CsNaTlBi (space group R3m), Sn_Bi defect, 1-in-8 replacement
functional: DFT (r2SCAN)
net spin moment of the cell: 0.990 μB
largest spin moment on one atom: 0.244 μB

Ti2ZnSn (space group P4/mmm), Al_Sn defect, 1-in-8 replacement
functional: r2SCAN+SOC
substitution energy: -0.11 eV

Ti2RuAu (space group P4/mmm), (110) surface, 8.6 Å film
functional: r2SCAN+SOC
density of states within about 0.2 eV of the Fermi level: 0.935 states/eV per atom

NbW2AlN4 (space group P3m1)
functional: DFT-PBEsol
volume: 11.6 Å³ per atom